Calculated properties

Formula	System	Theory	Remark	Quadrupolar coupling constant χ of oxygen-17 [MHz]	Voronoi atomic spin population ρ [electrons]
monoclinic HfO$_2$	complex formed by zirconium at the hafnium position and a nitrogen interstitial defect, charge 0, spin 1/2, about C1 symmetry, nucleus: O with 1 N at 1.38 Å, 2 Hf at 2.16 to 2.22 Å and 1 Zr at 2.32 Å, 1.38 Å from the atom with the most spin	r2SCAN on HSE06 geometries	this charge is never the stable one	-9.69	0.195